First-principles data

sapphire (Al2O3), C_O-Ga_Al, charge +3, spin 1/2, about C1 symmetry, nucleus: Al with 5 O at 1.76 to 2.08 Å and 1 C at 2.16 Å, 2.16 Å from the atom with the most spin by HSE06 hybrid DFT (remark: the isotropic part lacks core polarization) → ²⁷Al Fermi contact coupling A_iso 29.7 MHz, ²⁷Al dipolar hyperfine coupling b (A_∥ = a_iso + 2b) 5.16 MHz
amorphous gallium zinc oxide with an atomic Ga:Zn ratio of 1:2, O atom (bonded to 4 Zn at 1.95 to 2.03 Å), non-defective cell, melt-quench realization 6 by r2SCAN meta-GGA (remark: such values missed their lab check; a learned potential made the glass) → nuclear quadrupole coupling constant C_Q of ¹⁷O -1.52 MHz, η (EFG) 0.44
Al3Ti [I4/mmm], free-standing 1.83 nm thick (112) film, D022 structure, 8 atomic layers by RPBE on rescaled r²SCAN geometries (remark: functionals differ widely on its moments) → highest atom-resolved magnetic moment 0.00 Bohr magnetons
an O vacancy near the interface of amorphous ZrO2 on amorphous Al2O3, 0.0 Å into the amorphous Al2O3 from interface 1, at a site bonded to 2 Al + 1 Zr by r2SCAN meta-GGA (remark: one site in one model; not converged with the cell's size; an unsure charge correction; a lower structure may be missing; the same calculation in HSE06 missed its lab check) → defect effective U parameter centered on charge state +1 0.07 eV
reaction SiH4* → SiH3* + H* on Si-terminated MnP-type RhSi(011) (axes b < a < c) precovered with 4.4 PF3 per nm², slab cell with a surface area of 1.58 nm² by rev-vdW-DF2 (remark: this method missed its lab check on clean surfaces' barriers; no saddle was found on the path; it binds differently on the clean surface) → shift in the gas-referenced energy maximum of the proposed path relative to the clean surface 0.09 eV
gaseous Cr(CO)5(NCMe), name: (acetonitrile)pentacarbonylchromium by B2GP-PLYP-D3(BJ)//ωB97X-D3(BJ) (remark: not checked against measurements; spin-contaminated) → negative-ion vertical detachment energy (ion made up of loosely held fragments) 2.41 eV
rock salt PbSe [Fm-3m], H_Se defect by DD-RSH-CAM → nearest-neighbor H-Pb distance (charge state +1) 2.26 Å, off-center displacement of H (charge state +1) 1.02 Å
the reaction SiHCl3* → SiHCl2* + Cl* on Si-terminated tetragonal MoSi2(112) precovered with 4.0 N(CH3)2 per nm², 1.24 nm² cell by harmonic transition-state theory on optB88-vdW//rev-vdW-DF2 (remark: the same calculation in rev-vdW-DF2 missed its lab check on clean surfaces' barriers; the barrier may be too low, as DFT didn't follow the whole path) → base-10 logarithm of the forward reaction rate constant in s⁻¹ at 200 °C 2.9, base-10 logarithm of the forward reaction rate constant in s⁻¹ at 300 °C 4.7, base-10 logarithm of the forward reaction rate constant in s⁻¹ at 400 °C 6.0, common logarithm of the rate constant of the back reaction in s⁻¹ per site, at 300 °C and unit coverages 1.8, base-10 logarithm of the reaction probability per incident gas molecule at 300 °C, if not blocked by the layer -7.7
adsorbed AlH(CH3) on Al-terminated Al3Ta(110) carrying 17.9 pre-adsorbed Ta per nm², slab cell with a surface area of 1.4 nm² by RPBE//rev-vdW-DF2 (remark: the same calculation in rev-vdW-DF2 missed its lab check on clean surfaces; an adsorbed state may be short-lived) → formation energy with respect to solid Al and gas-phase CH4 -1.18 eV, change in adsorption energy relative to the clean surface (positive = weaker binding) -1.56 eV
Sc(cyclo[CCHCHCHCH]) adsorbed on Al/Sc-terminated Al3Sc(111) precovered with 6.9 Sc per nm², slab cell with a surface area of 1.16 nm² by r²SCAN+rVV10//rev-vdW-DF2 (remark: the same calculation in rev-vdW-DF2 missed its lab check on clean surfaces; may include the slab's own magnetism) → formation energy referenced to solid Sc and gas-phase CH4 and H2 3.61 eV, change in adsorption energy relative to the clean surface (positive = weaker binding) -1.10 eV
SiCl3* → SiCl2* + Cl* on Ru/Si-terminated CsCl-type RuSi(110) with 14.4 Si/nm² preadsorbed, slab cell with a surface area of 0.97 nm² by optB88-vdW//rev-vdW-DF2 (remark: the same calculation in rev-vdW-DF2 missed its lab check on clean surfaces' barriers; the surface itself rearranges) → reverse activation barrier from the separately adsorbed products 0.74 eV
hydrogen interstitial defect in a-In-Ti-O, In/Ti = 5/1, 155-atom model no. 3 by r2SCAN meta-GGA (remark: a learned potential made the glass; not checked against measurements; the RPA puts such levels lower in energy) → thermodynamic transition level (+1/-1) below E_C (most favorable site per charge state, only hydride configurations at q = -1) -0.95 eV, +1/-1 transition level depth below the conduction band edge, from the global-minimum site of each charge state -0.60 eV